Simulation summary

Formula	Symmetry	Theory	K0 [GPa]
InGa3Sb4	Amm2	DFT-PBE	43